Calculated properties

| Formula | Symmetry | System | Functional | Remark | top zone-centre optical mode [cm⁻¹] | experiment |
|---|---|---|---|---|---|---|
| In₂NAs | R3m | biaxially strained by -2% in the (0001) plane | PBE | without LO-TO splitting | 456 | - |
| ZrS₂ (zirconium sulfide) | - | 2D sheet, fixed TaS₂ cell | PBE | without LO-TO splitting | 387 | - |
| intermetallic RhCo₅Al₆ | P4/mmm | - | MACE-MPA-0 (machine-learned potential) | without LO-TO splitting | 374 | - |
| Heusler LuCu2In | Fm-3m | - | vdW-DF-cx | without LO-TO splitting | 178 | - |
| intermetallic PdAg₂Sn | Fm3̄m | - | PBE | without LO-TO splitting | 142 | - |
| Cs₄TlNbBr₁₂ (cesium thallium niobium bromide) | R3̄m | - | SevenNet-l3i5 (machine-learned potential) | without LO-TO splitting | 227 | - |
| RbS4I | F-43m | - | MACE-MPA-0 (machine-learned potential) | without LO-TO splitting | 289 | - |
| intermetallic TiMo | Cmmm | under uniaxial strain of -0.8% in the [010] direction | PBE | without LO-TO splitting | 229 | - |
| SnSi₂Ge₃ | Imm2 | biaxially strained by -1.2% in the (001) plane | MACE-MPA-0 (machine-learned potential) | without LO-TO splitting | 307 | - |
| Sb₂Sn₂O₇ | Fd3̄m | - | MACE-MPA-0 (machine-learned potential) | without LO-TO splitting | 693 | - |
| K2LaLuTe4 | C2/m | - | PBEsol | without LO-TO splitting | 148 | - |
| Mn₃AlC (manganese aluminum carbide) | Pm3̄m | - | revPBE | without LO-TO splitting | 713 | - |
| NbS₂ (niobium sulfide) | - | 2D sheet | r2SCAN | without LO-TO splitting | 390 | - |
| ordered HgSe₀.₅Te₀.₅ | P4̄m2 | - | LDA | without LO-TO splitting | 159 | - |
| Hf₂PbSiO₈ | I4̄m2 | - | MACE-MPA-0+D3(BJ) (machine-learned potential) | without LO-TO splitting | 912 | - |
| PbMgS₂ (lead magnesium sulfide) | R3m | - | MACE-MPA-0 (machine-learned potential) | without LO-TO splitting | 287 | - |
| AgCrS₂ (silver chromium sulfide) | R3m | - | PBEsol | without LO-TO splitting | 379 | - |
| intermetallic Ag₃Cu₃Al₂ | R3̄m | - | PET-OMat-S (machine-learned potential) | without LO-TO splitting | 243 | - |
| NaBiNb₂O₆ (sodium bismuth niobium oxide) | P4mm | - | MACE-MPA-0 (machine-learned potential) | without LO-TO splitting | 619 | - |
| Mg₄TiN₄ (magnesium titanium nitride) | P4̄3m | fixed Mg₄ZrN₄ cell | PBEsol | without LO-TO splitting | 570 | - |
| intermetallic TaW₂Mo | Pmmm | - | PBEsol | without LO-TO splitting | 254 | - |
| TiO2 | P42/nmc | - | PBEsol | without LO-TO splitting | 674 | TiO2 (rutile, P42/mnm): highest zone-centre phonon = 826 cm⁻¹ (single crystal, B2g mode) |
| InS | - | sheet | PBEsol | without LO-TO splitting | 291 | - |
| Co3Ni3P2As4 | Cm | - | MACE-MPA-0 (machine-learned potential) | without LO-TO splitting | 364 | - |